| formula | space group | case | method | remark | result |
|---|---|---|---|---|---|
| Zr2RhAu6 | C2/m | (010) surface, 7.7 Å film | PBEsol | - | density of states within about 0.2 eV of the Fermi level 0.637 states/eV per atom |
| Ti2CoIn | C2/m | (100) surface, 18.5 Å film | PBEsol | - | work function 3.0 eV |
| CaI6Sr2 | - | neutral I vacancy (V(I)) (next to 3 Sr) in a sheet, supercell size: 45 atoms | PBEsol | - | net spin moment of the cell 1 μB; largest spin moment on one atom 0.072 μB |
| CoMnRuV(1 1 0) slab | F-43m, no. 216 | t_film = 6.2 Å | LDA | doubtful: it includes the strain energy of another functional's geometry | surface energy 3.0 J/m2 |
| CoFeGaRu | F-43m, no. 216 | Co-site Ni (Ni(Co)), 1-in-8 replacement | BEEF-vdW | - | density of states within about 0.4 eV of the Fermi level 0.704 states/eV per atom; spin polarisation near the Fermi level 12.47 %; net spin moment of the cell 35.22 μB; largest spin moment on one atom 2.812 μB |
| Cd3Se2Te | Cc | (010) surface, 11.4 Å film | HSE06 | - | mean distance to the nearest neighbour 2.640 Å; distance between the film's outermost nuclei 9.773 Å; shortest distance between two atoms 2.539 Å |
| L21 GdInPd2 | - | - | PBEsol | - | density of states within about 0.2 eV of the Fermi level 0.564 states/eV per atom; mean Fermi velocity 6.103 10⁵ m/s; spin polarisation near the Fermi level -2.00 %; largest spin moment on one atom 6.997 μB |
| BrClCo2Te2 | Pmm2, no. 25 | neutral Te vacancy (V(Te)) (site 2 of 2), supercell size: 24 atoms | LDA | - | spin polarisation near the Fermi level -39.93 %; net spin moment of the cell 5.589 μB; largest spin moment on one atom 1.661 μB |
| Rh5CoAl4 | - | (110) film, about 8 Å thick, with Ga for the outermost Al | PBEsol | - | density of states within about 0.2 eV of the Fermi level 0.712 states/eV per atom; spin polarisation near the Fermi level -26.41 %; largest spin moment on one atom 2.071 μB |
| CuGa2LaMg | I-4m2, no. 119 | - | WC | doubtful: it includes the strain energy of another functional's geometry | formation energy -0.4 eV/atom |
| Zr2Ti3Si4 | P21/c | (010) surface, 10.2 Å film | HSE06 | - | work function 3.1 eV |
| Ge5Si2Sn | Amm2, no. 38 | Si-site As (As(Si)), 1-in-8 replacement | r²SCAN | doubtful | substitution energy 0.3 eV |
| Ga2InP2Sb | Imm2, no. 44 | P-site Se (Se(P)) (next to 4 Ga), 1-in-10 replacement | optPBE-vdW | doubtful: it includes the strain energy of another functional's geometry | substitution energy 0.1 eV |
| GaHf2Nb | P4/mmm, no. 123 | - | PET-MAD-S 1.6 (machine-learned potential) | - | lowest optical phonon at the zone centre (negative if imaginary) 87.93 cm⁻¹ |
| Rb2KTeH | P4/mmm | neutral K interstitial, 40-atom cell, from the pure elements | MS2 | doubtful: it includes the strain energy of another functional's geometry | formation energy 2.8 eV |
| At3La | Cmcm, no. 63 | free-standing 2D crystal, 2 ML | r²SCAN+D4 | - | hole mass (harmonic mean over directions) 0.391 m_e |